Computed values

compound; space group; case; functional; calculated energy band gap [eV]; measured
CdPbSSe; R3m; ε_biax = -1% in the (101̄0) plane; rev-vdW-DF2; 0.58; -
Zn₅Se₂Te₃; I4̄m2; under uniaxial strain of +3% in the [001] direction, other dimensions fixed; r²SCAN; 1.25; -
PdNiGe; P4/nmm; ε_biax = +3% in the (001) plane; PBE; 0.00; -
AgBiV₄O₁₂; P1̄; -; PBE; 1.50; -
NaCaSb; P4/nmm; -; LDA (VWN); 0.90; -
Bi3SbSe3Te3; Cm; -; r2SCAN+D3(BJ); 0.70; -
rutile (titanium(IV) oxide); -; sheared by +2.25% between the [100] and [001] axes; LDA; 1.77; unstrained TiO2 (rutile, P42/mnm): band gap 3.03 eV (direct forbidden)
Pt₂Al₉; P2₁/c; under biaxial strain of +2.25% in the (001) plane, other dimensions fixed; PBE; 0.00; -